[PET-OMAD-S (machine-learned potential)] GeSc2SeTeS2 (Imm2) (remark: doubtful: the cell and its end members may not have kept one structure): energy relative to the composition-weighted average of GeSc2SeTe3 and GeSc2SeS3 in their Imm2 forms = 17.62 meV/atom
[PBEsol] GeSc2SeTe2S (Imm2, No. 44) (remark: doubtful: the cell and its end members may not have kept one structure): energy relative to the composition-weighted average of GeSc2SeTe3 and GeSc2SeS3 in their Imm2 forms = 39.20 meV/atom